Calculated properties

Formula  Space group  System  Theory  Ionization energy [eV]
beta-gallia  -  (100)-oriented surface, slab thickness = 18.2 Å  PBE0@PBE  8.79
orthorhombic magnesium silicon nitride  -  (010)-oriented surface, slab thickness = 16.2 Å  PBE  5.48
Mg$_{3}$SSe$_{2}$  Cmc2$_{1}$  (010)-oriented surface, slab thickness = 3.6 Å  HSE06@PBE  6.87
gallium(III) antimonide  -  slab cut parallel to the (110) plane, ≈9-Å-thick layer  HSE06  4.89